Compound, Case, Method, Remark, Result
"P42/nmc-phase Hf0.5Zr0.5O2 whose cation sites are 6.25% Ga and whose O sites are 1.56% vacant, the vacancies compensating the dopant", "in-plane cell vectors of the polar phase's (111) plane scaled by -3% biaxial strain, own orientation of lowest energy, one special quasi-random Hf15Zr15Ga2O63 cell", HSE06 on r²SCAN+rVV10 geometries, "not checked against measurements; the tetragonal cell is distorted, and is tetragonal only on average", calculated energy gap (counting any defect levels) 5.67 eV
cleavage of the Ge–H bond in the SiGe cluster model Ge(SiH3)2(OH)-H by aqueous F⁻, "associative attack at 1 molar etchant, with 3 more water molecules included explicitly", PBE0-D3(BJ)/SMD//B3LYP-D4, "this method missed its lab check; no saddle was found, so a constrained structure stands in for it", Gibbs free energy of the first transition state (Ge-F bond formation) relative to the separated reactants at 25 °C 65.0 kJ/mol